First-principles data

monoclinic Au₃Zn₈ (space group C2/m, #12) | optPBE-vdW | density of states N(E) averaged over approximately EF ± 0.4 eV: 0.238 states/eV per atom
tetragonal YCuZnAl₂ (space group I4mm, #107) | PBEsol (remark: doubtful: the average over energy may be far from the value at the Fermi level itself, and can even change the other way) | density of states N(E) averaged over approximately EF ± 0.4 eV: 0.396 states/eV per atom
orthorhombic SnSi₁₃ (space group Imm2, #44), neutral Sn interstitial, 28-atom cell, Si-rich | r²SCAN | E_form: 3.48 eV
tetragonal rutile vanadium dioxide, Br-for-O substitution, 1 in 16 | r²SCAN+rVV10 (remark: doubtful: the cells may differ in a second way, such as a distortion that only some of them made, so their differences needn't come from the stated change) | ΔE_sub: 3.53 eV